Calculated properties

Ca4Bi6O13 in Amm2, at 15 GPa by DFT-PBEsol -> atomic volume 14 Å3/atom